- gas-phase dissociation AlMe(CF3) → AlMe + CF3: PBE0-D3(BJ)//ωB97X-D3(BJ) (remark: not checked against measurements) bond dissociation energy at 0 K 1.87 eV
- surface step Ru(CH₂CHCH₂)₂* + O* → Ru(CH₂CHCH₂)(CH₂CHCH)* + OH* on the (0001) face of ruthenium: harmonic transition-state theory on rev-vdW-DF2 (remark: this method missed its lab check on barriers; a lower path, on which other bonds change too, may exist; the barrier may be far too high, as the path may not begin at the reactant's lowest pose) 200 °C forward rate constant per site at unit coverages, log10(k/s⁻¹) -2.9, 300 °C forward rate constant per site at unit coverages, log10(k/s⁻¹) 0.0, 400 °C forward rate constant per site at unit coverages, log10(k/s⁻¹) 2.1, log10 of the reverse rate coefficient in s⁻¹ per surface site at 300 °C, for unit coverages of the reacting species 0.9
- free-standing (001) slab of polar orthorhombic (Pca21) HfO₂ with 6 cation layers, polar direction c, strained +1.5% along both in-plane directions, compensating ions added per 27 Å² cell: 1 OH⁻ on the positive side, 1 H⁺ on the negative side: r²SCAN on r²SCAN+rVV10 geometries (remark: not checked against measurements; sensitive to the arrangement of H) vacuum level on the side the polarization points toward minus that on the opposite side 0.29 eV
- amorphous Al₂O₃ surface at a coverage of 7.2 OH per nm², C atom (bonded to 3 H and B; C-B 1.62 Å; one of 2 alike) of intact adsorbed BMe3, at a coverage of 0.90/nm²: r²SCAN on r²SCAN+rVV10 geometries (remark: one small patch, and a learned potential made the glass; the surface is metastable, as it has a lower form) ground-state Bader charge of C -0.57 e, final-state Bader charge of C, including the core-hole charge -1.31 e, extra electrons in the adsorbate's Bader volumes with the core hole relative to the ground state (overestimate of charge transfer) 0.09, CLS_max − CLS_min for C 1s over like atoms (initial state) 0.07 eV